* α-cristobalite SiO2(101) slab terminated with F at an areal density of 4.9 nm⁻², etch step (*O)SiF3 + CF2(g) → SiF3-CF2-*O (CF2 inserting into the Si-O back bond; once the site has reacted with 2 HF), 1.63 nm² cell: transition-state theory on r²SCAN+rVV10 (remark: this method missed its lab check on barriers) log10 of the elementary-step rate per free surface site in s⁻¹ from the gas at p = 1 Torr and T = 25 °C -6.0, log10 of the elementary-step rate per free surface site in s⁻¹ from the gas at p = 1 Torr and T = 250 °C -3.3, log10 of the elementary-step rate per free surface site in s⁻¹ from the gas at p = 1 Torr and T = 600 °C -1.7, log base 10 of the per-second reaction rate constant of the adsorbed species at 25 °C -2.9, log base 10 of the per-second reaction rate constant of the adsorbed species at 250 °C 2.9, log base 10 of the per-second reaction rate constant of the adsorbed species at 600 °C 6.0
* otherwise H-covered Ge(110), reaction SiH2Cl2(g) → SiHCl2* + H* (dissociative adsorption) at two bonded surface atoms (bare Ge and bare Ge), 1.36 nm² cell: transition-state theory on RPBE//r²SCAN+rVV10 (remark: r2SCAN+rVV10 missed its lab check on barriers) common logarithm of the barrier-crossing frequency per free site, in s⁻¹, from the gas at 1 Torr and 300 °C -9.1, common logarithm of the barrier-crossing frequency per free site, in s⁻¹, from the gas at 1 Torr and 400 °C -7.6, common logarithm of the barrier-crossing frequency per free site, in s⁻¹, from the gas at 1 Torr and 500 °C -6.4
* Si(100)-(2×1) surface with every surface dimer terminated by one F per atom, etch step (*Si)2(*SiF)GeF + HF(g) → (*Si)2GeF2 + *SiHF (HF breaking the Ge-Si dimer bond; Ge in place of the reacting Si atom), 1.18 nm² cell: transition-state theory on HSE06-D3(BJ)//r²SCAN+rVV10 (remark: r2SCAN+rVV10 missed its lab check on barriers) log10 of the gas-surface reaction rate per open site in s⁻¹ at 1 Torr and 25 °C, gas phase as the initial state -18.4, log10 of the gas-surface reaction rate per open site in s⁻¹ at 1 Torr and 250 °C, gas phase as the initial state -9.2, log10 of the gas-surface reaction rate per open site in s⁻¹ at 1 Torr and 600 °C, gas phase as the initial state -4.2, log10 of the kinetic constant in s⁻¹ for the adsorbed molecule passing over the barrier at 25 °C -13.5, log10 of the kinetic constant in s⁻¹ for the adsorbed molecule passing over the barrier at 250 °C -2.1, log10 of the kinetic constant in s⁻¹ for the adsorbed molecule passing over the barrier at 600 °C 3.9
* (2×1) Si0.5Ge0.5(100) with one hydrogen atom chemisorbed on each atom of the surface dimers, etch step H2O2(g) → H2O (near the surface, with no covalent bond to it) + O (on the site's neighbour Si and a further Ge), with the surface's Si-Ge parted (the first reaction of H2O2 near the Si-Si back bond of (*Ge)(*GeH)(*Si)SiH), at a site with one Si that starts bonded to Si at 2.36, Si at 2.36, Si at 2.39 and Ge at 2.41 Å, 1.22 nm² cell: transition-state theory on RPBE//r²SCAN+rVV10 (remark: r2SCAN+rVV10 missed its lab check on barriers; another bond may react more easily; one random arrangement of the alloy) log10 of the elementary-step rate per free surface site in s⁻¹ from the gas at p = 1 Torr and T = 25 °C -13.4, log10 of the elementary-step rate per free surface site in s⁻¹ from the gas at p = 1 Torr and T = 250 °C -6.4, log10 of the elementary-step rate per free surface site in s⁻¹ from the gas at p = 1 Torr and T = 600 °C -2.5
* H-covered GaN(0001), reaction GaCl3(g) + H* → GaCl2* + HCl(g) (exchange with a surface group; the molecule's Cl atom bonds to the surface group's H atom, and the rest of the molecule stays on the surface) at a surface Ga atom, H on three top atoms in four, 1.05 nm² cell: transition-state theory on HSE06-D3(BJ)//r²SCAN+rVV10 (remark: not checked against measurements; a lower path may exist) common logarithm of the barrier-crossing frequency per free site, in s⁻¹, from the gas at 1 Torr and 700 °C 2.5, common logarithm of the barrier-crossing frequency per free site, in s⁻¹, from the gas at 1 Torr and 900 °C 2.5, common logarithm of the barrier-crossing frequency per free site, in s⁻¹, from the gas at 1 Torr and 1100 °C 2.4, log10[k(700 °C)/s⁻¹], starting from the adsorbed state 5.0, log10[k(900 °C)/s⁻¹], starting from the adsorbed state 6.5, log10[k(1100 °C)/s⁻¹], starting from the adsorbed state 7.5